Computed values

[r²SCAN+rVV10] clean Pt(111), Zn atom (in C2H5Zn; bonded to C, and to 3 Pt of the surface) of the adsorbed product of the step ZnEt2 → ZnEt* + Et*, coverage 0.94 × 10¹⁴ cm⁻² (remark: the program warned about the relaxation's electronic state; the product may have lower forms): bond length Zn-C = 1.95 Å, shortest bond length Zn-Pt (to the surface) = 2.54 Å, longest bond length Zn-Pt (to the surface) = 2.58 Å, height above the adsorbate-free surface's top heavy atom = 2.0 Å